First-principles data

With r2SCAN with a full core hole, we obtain for an O atom (neighbours Ga at 1.90 Å (which has 5 O), Zn at 1.99 Å (5 O), In at 2.10 Å (6 O); 2.47 Å from the defect) at an O vacancy (charge 0; the missing O was bonded to 1 In and 2 Ga; nearest metals Ga at 1.5 Å, Ga at 1.7 Å, In at 2.7 Å, Ga at 3.3 Å and Zn at 3.6 Å) in amorphous In-Ga-Zn oxide (In:Ga:Zn = 3:2:1) (remark: such values missed their lab check; a learned potential made the glass) an oxygen K-edge absorption threshold shift ΔE relative to the same atom in the absence of the defect of -0.34 eV and a ΔE_centroid (O K-edge XAS, relative to the same atom without the defect) of -0.41 eV.
Calculations on an O atom (of a hydroxyl; neighbours Ga at 1.93 Å (which has 4 O), Ga at 1.98 Å (4 O); H at 0.975 Å; 0.98 Å from the defect) at interstitial H (charge +1; as a hydroxyl; nearest metals Ga at 2.4 Å, Ga at 2.5 Å, Zn at 2.8 Å, In at 3.4 Å and Zn at 3.5 Å) in amorphous In-Ga-Zn-O (In:Ga:Zn = 1:3:6) with LAK with a full core hole on r2SCAN geometries (remark: such values missed their lab check; a learned potential made the glass) yield an oxygen K-edge absorption threshold shift ΔE relative to the same atom in the absence of the defect of 2.22 eV and a ΔE_centroid (O K-edge XAS, relative to the same atom without the defect) of 1.15 eV.